Calculations on Ta4W (#87) with r²SCAN yield a single-crystal elastic constant C11 of 320 GPa, a single-crystal elastic constant C12 of 165 GPa, a single-crystal elastic constant C13 of 169 GPa, a single-crystal elastic constant C33 of 326 GPa, a single-crystal elastic constant C44 of 74.4 GPa and a single-crystal elastic constant C66 of 77.2 GPa.
With r2SCAN+rVV10, we obtain for Ba2Y3S6 (#12) a n(Ba 5p) per atom summed over filled states of 6.0, an E_F-referenced center of mass of the occupied Ba 5p partial DOS of -14.50 eV, a n(Y 4d) per atom summed over filled states of 1.9, a n(S 3p) per atom summed over filled states of 5.0 and an E_F-referenced center of mass of the occupied S 3p partial DOS of -4.31 eV.
Calculations on C8H12CuN6O8 (#14) with HSE yield a calculated smallest direct gap of 4.37 eV.
Calculations on Sr2Ca(BO3)2 (#166) with r²SCAN yield a formation energy per atom of -3.08 eV/atom.
With r²SCAN, we obtain for Na3Ce2PrS6 (#12) a formation energy per atom of -2.08 eV/atom.
With r2SCAN+U, we obtain for CuHg2TeO6 (#12) a net magnetic moment μ of 0.00 Bohr magnetons per atom.
With r²SCAN, we obtain for YZn2Sn2 (#63) a volume per atom of 21.3 Å3/atom.
With r²SCAN, we obtain for Ti5C4O (#71) an ε_2 at 0.5 eV excluding the intraband (Drude) term of 36, an ε_2 at 0.75 eV excluding the intraband (Drude) term of 29, an ε_2 at 1 eV excluding the intraband (Drude) term of 19, an ε_2 at 1.25 eV excluding the intraband (Drude) term of 14, an ε_2 at 1.5 eV excluding the intraband (Drude) term of 9.8 and an ε_2 at 2 eV excluding the intraband (Drude) term of 8.3.
With r²SCAN, we obtain for PdCu5Si2 (#71) a bandwidth of hyperbolic dispersion of 0.00 eV and a mean imaginary part of the interband dielectric function from 800 to 2500 nm of 31.
With r2SCAN+rVV10, we obtain for C6H11NO (#15) a m* of holes at 8° from the normal to (001) of 5.0 m_e, a hole effective mass m_h* at 8° from [100] of 8.1 m_e and a hole effective mass along [010] of 11 m_e.
With r²SCAN, we obtain for Sc4Mg3Ag (P4/mmm) (remark: metallic, and in good metals electrons carry most of the heat) a Pugh ratio (K/G) of 1.88, a longitudinal speed of sound of 5.45 km s⁻¹, a transverse sound velocity of 3.04 km s⁻¹, a Debye-averaged speed of sound of 3.38 km s⁻¹, a Θ_D of 358 K and a minimal lattice thermal conductivity (k_min) of 0.81 W/m-K.
Calculations on Rh2Sb (#225) with r²SCAN yield a nearest-neighbour Rh–Sb distance of 2.60 Å.